Simulation summary

Q: What does RPBE//rev-vdW-DF2 give for the reaction RuCp2* → Ru(cyclo[CCHCHCHCH])(Cp)* + H* on Ru(0001) precovered with 7.5 CO per nm² (surface cell area 1.59 nm²) (remark: the reactant is unbound in this method, so this means little)?
A: The transition-state energy relative to the adsorbed reactant is 0.55 eV.

Task: estimate the r²SCAN+rVV10//rev-vdW-DF2 result for the reaction Ir(Me-amd)(CO)2* → Ir(Me-amd)(CO)* + CO* on Ir(111) precovered with 6.2 CH3 per nm² (1.61 nm² cell, Me-amd: N,N'-dimethylacetamidinate) (remark: the same calculation in rev-vdW-DF2 missed its lab check on clean surfaces' barriers).
Answer: transition-state energy relative to the adsorbed reactant 0.33 eV, transition-state energy relative to the gas-phase reactant -2.07 eV and transition-state energy relative to that on the clean surface, both referenced to the gas phase 1.93 eV